Calculated properties

calcium aluminum arsenide (Ca4AlAs) (P4/mmm, #123) | GGA-PBEsol | bulk elastic modulus: 33 GPa
AuCsO8Se2 (P-1, #2) | GGA-PBEsol | bulk elastic modulus: 10 GPa
barium calcium molybdenum oxide (BaCaMo2O8) (I-4, #82) | PET-OMAD-S (machine-learned potential) | bulk elastic modulus: 68 GPa
Mg2ZrCu4Ge (P4/mmm) | HSE06 hybrid DFT | bulk elastic modulus: 87 GPa